First-principles data

According to r2SCAN, nickel diffusing by the vacancy mechanism in tungsten (Pm-3n) (on the W sublattice, in a pair with one W vacancy) has a Bader charge of Ni in the lowest-energy configuration of -0.60 e, a magnetic moment of Ni in the lowest-energy state of 0 μ_B, a defect-induced volume change upon relaxation, lowest-energy state of -12.0 Å^3 and a shortest Ni-W distance in the lowest-energy state of 2.74 angstrom.

At the r2SCAN level, substitutional nickel on the aluminum site in platinum dialuminide (Fm-3m) shows a partial charge on nickel from Bader analysis of 0.11 e, a Ni site moment, m(Ni) of 0 μ_B, a V_rel of -4.6 Å^3, a closest Ni-Pt contact of 2.53 angstrom and a closest Ni-Al contact of 2.92 angstrom.

At the r2SCAN on r2SCAN+rVV10 geometries level, a surface Ni atom (bonded to 4 Si, and to 2 C of the adsorbate; 0.1 Å above the adsorbate-free surface's top heavy atom) beside intact adsorbed RuCp2 on bare NiSi (010) substrate (Pnma axes, b < a, c) (0.89 nm⁻² coverage) (remark: the thin slab distorts; the surface is metastable, as it has a lower form; partly dissociated, with a bond stretched by over 18%) shows a ground-state Bader charge of Ni of -0.38 e and a Ni Bader charge (core-hole state, incl. hole charge) of -0.01 e.

At the r2SCAN level, an extra Ni atom in amorphous Nb2O5 (charge +2, mean over cells) (remark: a learned potential made the glass) shows a Bader atomic charge of Ni at the migration starting point of 1.33 e, a N↑ − N↓ in the initial state of migration of 2 μ_B, a distance from Ni to its nearest atom at the start of migration of 1.92 angstrom and an E_strain of the glass (initial state of migration) of 1.90 eV.

According to r2SCAN, Ni_i migration in palladium silicide (P-62m) has a Bader charge of Ni in the lowest-energy configuration of -0.15 e, a magnetic moment of Ni in the lowest-energy state of 0 μ_B, a defect-induced volume change upon relaxation, lowest-energy state of 13.1 Å^3, a shortest Ni-Si distance in the lowest-energy state of 2.30 angstrom and a shortest Ni-Pd distance in the lowest-energy state of 2.63 angstrom.

At the r2SCAN level, nickel interstitial in amorphous HfSiO4 (q = +2, average of the lowest-energy sites of the cells) (remark: a learned potential made the glass) shows an atoms-in-molecules (AIM) charge on Ni of 1.34 e and a net spin moment of 2 μ_B.

At the r2SCAN level, an extra Ni atom in amorphous HfAl2O5 (charge +2, mean over cells) (remark: a learned potential made the glass) shows a Bader charge of Ni at the transition state of migration of 1.17 e, a saddle-point net spin moment for migration of 2 μ_B, a shortest interatomic distance to Ni at the migration transition state of 1.91 angstrom and a transition-state strain energy of the glass matrix for migration of 2.40 eV.